Computed values

| Formula | Symmetry | Case | Method | Remark | Result |
|---|---|---|---|---|---|
| intermetallic CaMgAg₂Au₃ | C2 | - | rVV10 | - | electronic DOS in a window of about ±0.4 eV centered on the Fermi energy 0.326 states/eV per atom |
| NbTi5Si6 | Immm | neutral N interstitial, 24-atom cell | HSE03 | - | electronic DOS in a window of about ±0.4 eV centered on the Fermi energy 0.411 states/eV per atom |
| Ca2Cu4ZnGe3 | P-4m2 | - | DFT (PBEsol) | - | electronic DOS in a window of about ±0.4 eV centered on the Fermi energy 0.392 states/eV per atom |
| Al₈C₃N₄ | R3̄m | N-site F (FN) (site 2 of 2), substitution level 1/12 | r2SCAN+D4 | - | electronic DOS in a window of about ±0.4 eV centered on the Fermi energy 0.079 states/eV per atom |
| Ti2Cu3Al | P63/mmc | - | DFT (r2SCAN) | - | electronic DOS in a window of about ±0.4 eV centered on the Fermi energy 0.638 states/eV per atom; spin polarisation near the Fermi level 13.87 %; largest on-site spin moment 1.190 Bohr magnetons |
| SrRu₂GeAs | I4mm | Ru-site Cu (CuRu), substitution level 1/10 | hybrid DFT (HSE06) | - | electronic DOS in a window of about ±0.4 eV centered on the Fermi energy 0.277 states/eV per atom |
| intermetallic Ti₃WAl₂ | P4/mmm | - | DFT (r2SCAN) | - | electronic DOS in a window of about ±0.4 eV centered on the Fermi energy 0.645 states/eV per atom |
| intermetallic CoNi₂CuAl₄ | R3̄m | neutral Al antisite on the Ni site (AlNi), supercell size: 32 atoms | DFT (r2SCAN) | - | electronic DOS in a window of about ±0.4 eV centered on the Fermi energy 0.369 states/eV per atom |
| palladium mercury arsenide (Pd₅HgAs) | P4/mmm | neutral Hg antisite on the Pd site (HgPd) (11-fold site), supercell size: 28 atoms | hybrid DFT (HSE06) | - | electronic DOS in a window of about ±0.4 eV centered on the Fermi energy 0.212 states/eV per atom |
| intermetallic Ir₂ZnGa | Fm3̄m | - | AM05 | doubtful | electronic DOS in a window of about ±0.4 eV centered on the Fermi energy 0.328 states/eV per atom |
| intermetallic Ca₆Pt₅Au | Immm | - | HISS | - | electronic DOS in a window of about ±0.4 eV centered on the Fermi energy 0.182 states/eV per atom |
| TaTi₂C₂Si | P3̄m1 | neutral N interstitial defect (Nᵢ), supercell size: 48 atoms | hybrid DFT (HSE06) | - | electronic DOS in a window of about ±0.4 eV centered on the Fermi energy 0.215 states/eV per atom |
| SrMgSc2Au4 | R-3m | Ti substituting for Sc, 1 in 8 | hybrid DFT (HSE06) | - | electronic DOS in a window of about ±0.4 eV centered on the Fermi energy 0.497 states/eV per atom |
| palladium boride (Pd₂B) | Pnnm | B-site Ga (GaB), substitution level 1/8 | DFT (r2SCAN) | - | electronic DOS in a window of about ±0.4 eV centered on the Fermi energy 0.256 states/eV per atom |
| platinum telluride (Pt₈Te) | I4/mmm | - | DFT (PBEsol) | - | electronic DOS in a window of about ±0.4 eV centered on the Fermi energy 0.926 states/eV per atom |
| niobium telluride (Nb₅Te₄) | I4/m | Te-site I (ITe), substitution level 1/12 | hybrid DFT (HSE06) | doubtful: the average over energy may be far from the value at the Fermi level itself, and can even change the other way | electronic DOS in a window of about ±0.4 eV centered on the Fermi energy 0.263 states/eV per atom |